Calculated properties

r2SCAN+rVV10 predicts that an isolated slab with 6 metal-atom layers built from bulk P42/nmc ZrO2 in the (101) orientation (indexed on a 3.6 × 3.6 × 5.2 Å cell, bare, doped with 1 Nb for Zr and 1 N for O per 45 Å² cell, dopants in the middle layers) (remark: not checked against measurements) has a solution energy (taking up monoclinic NbON and giving off monoclinic ZrO2) of 0.583 eV per Nb and a magnitude of the change on doping in the vacuum-level step of 0.07 eV.
LDA on r2SCAN+rVV10 geometries predicts that a free-standing (001) slab of polar orthorhombic (Pca21) HfO2 with 6 cation layers (P along c, 1×2 supercell, 2 × (OH⁻ on the P+ face, H⁺ on the P− face), 1 Nb_Hf and 1 N_O per 52 Å² cell, dopants in the surface cation layer of the P− face) (remark: not checked against measurements) has a solution energy (taking up monoclinic NbON and giving off monoclinic HfO2) of -0.607 eV per Nb.